DFT results

ScCsSe2 (space group C2/c) by PET-OMAD-S (machine-learned potential) → V/N 37.5 Å^3/atom